formula; space group; case; method; result
YFeSi; Pnma, #62; -; GGA-PBEsol; bulk modulus 106 GPa
Sc2OsCd; Pm-3m; -; r2SCAN+rVV10; net moment 0.00 μB/atom
Au2HfS3; P1; -; r2SCAN+rVV10; "density 8.67 g/cm³; energy above competing phases 39 meV/atom; cohesive energy 4.82 eV/atom; states at Fermi level 0.09 per eV per atom"
Ni7O8; Fm-3m; -; r2SCAN+U; net moment 0.00 μB/atom
TiCrB₄; P6/mmm, #191; -; r²SCAN; volume 8.2 Å³/atom
HfCrAs; Pnma, #62; -; GGA-PBEsol; "shear modulus 86 GPa; Young's modulus 218 GPa"
LaScC2; P21/c; -; r2SCAN+rVV10; energy of formation -0.35 eV/atom
ZrNbO₄; C2/c, #15; -; r²SCAN; "theoretical least direct gap 0.51 eV; theoretical band gap with spin-orbit coupling 0.25 eV"
Hf₃BN₅; Pnma, #62; -; r2SCAN+rVV10; "density 10.05 g/cm³; energy above competing phases 46 meV/atom; cohesive energy 7.38 eV/atom"
Rh₃V₂O₁₀; P4₂/mnm, #136; double counting: fixed, bands: r2scan, kelvin: 600; r2SCAN+DMFT at 600 K with a fixed double counting, paramagnetic; "paramagnet's gap by DMFT 0.0 eV; mass enhancement by DMFT 1.30; electronic heat capacity coefficient γ by DMFT, per formula unit 20.7 mJ/(mol K²); paramagnet's largest lasting local moment along one axis by DMFT 0.30 μB; largest instantaneous local moment along one axis by DMFT 1.48 μB"
AgAuS; P2₁/m, #11; -; r2SCAN+rVV10; volume 21.9 Å³/atom
HfRuTaO7; Pna21; -; r2SCAN+rVV10; "density 8.16 g/cm³; energy above competing phases 70 meV/atom; cohesive energy 6.73 eV/atom"
BaLaMnF₇; I4mm, #107; -; r2SCAN+U; volume 15.2 Å³/atom
FeGaAlRhO₆; R3, #146; -; r2SCAN+U; net moment 0.50 μB/atom
Zr₄W₃Re₉; Pm3̄m, #221; -; r²SCAN; net moment 0.00 μB/atom
Ba₂RuTaO₆; Fm3̄m, #225; -; r²SCAN; volume 13.3 Å³/atom